First-principles data

formula	functional	remark	energy of the highest point on the proposed path relative to the reactants adsorbed separately [eV]
elementary step N$_2$H$_4$* + Br* → NH$_2$NH* + HBr* on β-Mo$_2$N(001) with mixed Mo/N termination	optB88-vdW//rev-vdW-DF2	the same calculation in rev-vdW-DF2 missed its lab check; a lower minimum lies just before the saddle; no saddle, and the path may rise further	1.76
surface step Ti(CH$_3$)Cl$_3$* + SiI$_3$* → Ti(CH$_3$)Cl$_2$* + SiClI$_3$* at the (131) surface of C54-phase TiSi$_2$ with mixed Si/Ti termination (axes a < b < c)	rev-vdW-DF2	this method missed its lab check; the barrier may be far too high, as the top wasn't joined to the reactant; no saddle, as the path falls straight to the products; a reactant or product has no intact minimum	1.90
reaction CuI* + H* → Cu* + HI* on Al/Cu-terminated η2-CuAl(001) (axes b < c < a)	RPBE//rev-vdW-DF2	no saddle, and the path may rise further; the top lies below the separated reactants or products	1.99
HI* + O* → OH* + I* on NiAl (100), Al-terminated surface	rev-vdW-DF2	this method missed its lab check; probably too high; no saddle, as the path falls straight to the products; the top lies below the separated reactants or products	-0.18
reaction TaH3Cp2* + H* → TaH2Cp2* + H2* on N-terminated ε-TaN(10-11)	r2SCAN+rVV10//rev-vdW-DF2	the same calculation in rev-vdW-DF2 missed its lab check; an adsorbate's ring lies on the surface, and has nearly left its metal; the barrier may be far too high, as the path may not begin at the reactant's lowest pose; no saddle, and the path may rise further; a reactant or product has no intact minimum	3.20